Simulation summary

| crystal | system | functional | remark | result |
|---|---|---|---|---|
| a-HfO2 (6.7 OH/nm²) | tetrakis(tert-butoxo)hafnium adsorbed on a full inhibitor layer of bis(dimethylamino)dimethylsilane (bound by SiMe2(NMe2)2 + H* → SiC4H12N* + C2H7N; 1.7 per nm²), less one molecule per cell,, at a gas pressure of 10 Pa, in a 1.19 nm² simulation cell | transition-state theory on optB88-vdW//r2SCAN+rVV10 | not checked against measurements; crowded by its periodic images; one patch of a glass that a learned potential made; with estimated vibrations | log10 of the equilibrium fractional coverage by the intact molecule, ignoring reactions (250 °C) -0.4 |
| amorphous InGaZnO4 generated with a cooling rate of 270 K/ps | Ga atom (bonded to 4 O; 3.89 Å from the defect) at an O vacancy (charge 0; the missing O was bonded to 2 In and 1 Ga; nearest metals Ga at 1.6 Å, In at 1.7 Å, In at 2.5 Å, In at 3.5 Å and In at 3.5 Å) | r²SCAN | not checked against measurements; a learned potential made the glass; with the core hole its sign may differ | initial-state Ga 1s binding-energy shift (relative to its element's mean in the defect-free film) 0.22 eV; initial-state Ga 1s binding-energy shift (relative to the same atom without the defect) 0.02 eV |
| α-cristobalite SiO2(101) slab with single (Q3) silanols at a coverage of 4.9 nm⁻² | C atom (in C16H41HfN4; bonded to 3 H and C; 3.0 Å above the adsorbate-free surface's top heavy atom; one of 7 alike) of reacted Hf(NEt2)4 (turned into C16H41HfN4 (with H from the slab, on O)), surface coverage 0.61 nm⁻² | r2SCAN on r2SCAN+rVV10 geometries | other products may be lower | Bader charge of C (ground state) -0.02 e; Bader charge of C (with the core hole, counting its charge) -1.13 e; adsorbate's gain of Bader electrons with the core hole (which overstates the charge transfer) 0.05; range of the initial-state C 1s shifts over the like atoms (highest less lowest) 0.51 eV |
| pristine TiN(100) compared to amorphous Si3N4 bearing NH2 (4.3 nm⁻²) and NH (4.3 nm⁻²) | initial uptake of (benzene)(1,3-cyclohexadiene)ruthenium after the inhibitor acetylacetone (enol) (100 Pa; a full layer wherever it stays), precursor supplied at 10 Pa | transition-state theory on optB88-vdW//r2SCAN+rVV10 (no better than guessing on published processes) | r2SCAN+rVV10 missed its lab check on sticking probabilities; first steps on ideal surfaces, not a film's selectivity; one patch of a glass that a learned potential made; the slab has a lower form; this approach missed its lab check on selectivity; uptake on Si3N4 may be too low; uptake on TiN(100) may be too low | log10 of the uptake rate on TiN(100) over that on Si3N4 (150 °C) -28.9; log10 of the uptake rate on TiN(100) over that on Si3N4 (250 °C) -24.0; log10 of the uptake rate on TiN(100) over that on Si3N4 (350 °C) -20.5 |
| scission of surface-bound Mo(CO)2 into surface-bound Mo(CO) and CO on Mo(321) predosed with N to 10.8 atoms/nm² | surface cell area 1.11 nm² | harmonic transition-state theory on RPBE//rev-vdW-DF2 | the surface itself rearranges; the layer rearranges into a lower form than its reference; the layer has a lower arrangement that the search missed; the layer rearranges into a higher form than its reference, and a lower one may exist; the search may have missed a lower arrangement of the layer; only an estimate, as no saddle converged | log10 of the backward rate constant in s⁻¹ (300 °C, per site at unit coverages) 1.1 |
| clean Ru(0001) surface | Si atom (bonded to 2 N and 2 C) of intact adsorbed SiMe2(NMe2)2, surface coverage 0.99 nm⁻² | PBEsol ΔSCF on r2SCAN+rVV10 geometries | its lab check passed, but had no case like this; the hole is probably overscreened in this small cell | core-level Si 2p3/2 binding energy (from the Fermi level, calibrated to one measured line) 101.78 eV |
| Sb-for-S substitution in a freestanding 1T-phase SnS2 monolayer | - | HSE | such values missed their lab check | transition level above valence band (0/-1) 1.54 eV; transition level below conduction band (0/-1) 0.98 eV; transition level relative to the vacuum level (0/-1) -5.90 eV |
| 6.25 cat.% Ce-doped tetragonal ZrO2 (P42/nmc), dopants filling adjacent cation planes in turn normal to the polar-phase c axis | Zr30Ce2O64 periodic cell, no epitaxial constraint, relaxed lattice | HSE | not checked against measurements | shortest edge of the pseudocubic cell 5.096 Å; middle edge of the pseudocubic cell 5.097 Å; longest edge of the pseudocubic cell 5.219 Å |
| Al at the Σ9 (111)/(-1-15)[1-10] asymmetric tilt grain boundary in fcc Cu | solute in place of Cu, solute density per area 1.0 nm⁻² | r²SCAN | a lower structure may exist | shortest Al-Cu distance 2.54 Å; Bader charge of the Al solute 1.51 e; expansion normal to the boundary, relative to the clean one 0.03 Å |